First-principles data

- α-cristobalite SiO₂ (101) with silanol number αOH = 4.9 nm⁻² (single silanols), C atom (in C9H21O3Ti; bonded to H, O and 2 C; one of 3 alike) of the adsorbed product of the step O-SiMe3* + Ti(OiPr)4 → O-Ti(OiPr)3* + SiMe3(OiPr) (earlier: SiMe3(NMe2) binds at O-H and loses NMe2 as HNMe2), surface coverage 0.61 nm⁻²: r2SCAN+rVV10 (remark: the product may have lower forms) d_C-H 1.10 Å, d_C-O 1.44 Å, C–C bond length 1.52 Å, height h above the top non-H atom of the adsorbate-free slab 2.5 Å